Formula  Symmetry  Method  Result
Hg2 Mg3 Se5  C2, #5  hybrid DFT (HSE06)  calculated minimum direct energy gap 1.99 eV
strontium azide (Sr(N3)2)  Fddd, #70  hybrid DFT (HSE06)  calculated minimum direct energy gap 5.00 eV
Hf5 K4 O12  P-3m1, #164  hybrid DFT (HSE06)  calculated minimum direct energy gap 4.79 eV; mass per unit volume 6.82 g cm⁻³; decomposition energy ΔE_d (compound minus competing phases) -15 meV/atom
Ca4Ta2O9  P-3c1  hybrid DFT (HSE06)  calculated minimum direct energy gap 6.28 eV